DFT results

Q: What does TM give for neutral Ga_i in monoclinic Ga6PAs4Sb [Cm] (36-atom supercell, elemental reference states) (remark: doubtful: it includes the strain energy of another functional's geometry)?
A: The defect formation energy is 1.78 eV.

Task: estimate the LDA result for Cl_Te (3-fold site) in rhombohedral Mo3Te4 [R-3] (1 out of 16).
Answer: calculated widest gap near the Fermi level 0.795 eV and calculated gap between filled and empty levels 0.000 eV
Experiment gives undoped Mo3Te4 (hR15, R-3) a band gap of 0 eV (a metal, no gap).

Task: estimate the PET-MAD-S 1.6 (machine-learned potential) result for monoclinic La4SbTe2Se [P2/m].
Answer: volume 32.8 Å³/atom

Task: estimate the vdW-DF-C09 result for tetragonal La2FeAlC [P4/mmm].
Answer: density of states within about 0.4 eV of the Fermi level 0.806 states/eV per atom, spin polarisation near the Fermi level -8.39 % and largest spin moment on one atom 1.054 μB